compound & space group & functional & result \\
\hline
anti-NiAs-type MoH & - & PBE & enthalpy of formation -0.01 eV per atom \\
rhombohedral manganese oxide (Mn$_{5}$O$_{8}$) & R-3m & r²SCAN+U & magnetic moment per atom 0.69 μB/atom \\
monoclinic sodium indium selenide (Na$_{5}$InSe$_{4}$) & C2/c & r2SCAN & magnetic moment per atom 0.00 μB/atom \\
hexagonal hafnium copper antimonide (Hf$_{5}$CuSb$_{3}$) & P6$_{3}$/mcm & PET-MAD corrected by r²SCAN & latent heat of fusion per unit volume of the cold crystal 2.00 kJ/cm³ \\